DFT results

MgCd<sub>3</sub>S<sub>3</sub>Se in Cm
functional: LDA
hole mass (harmonic mean over directions): 0.302 m_e

chalcopyrite copper gallium diselenide
functional: LDA
calculated band gap: 0.2 eV
experimental value: band gap = 1.68 eV (bulk)

CoNi3Pd2 in P3m1, on the lattice of CoNi3Cu2
functional: LAK
density of states within about 0.2 eV of the Fermi level: 0.773 states/eV per atom
spin polarisation near the Fermi level: -61.30 %
largest spin moment on one atom: 1.922 μB

AuAlO<sub>2</sub> in Pna2<sub>1</sub>
functional: optPBE-vdW
formation energy: -1.9 eV per atom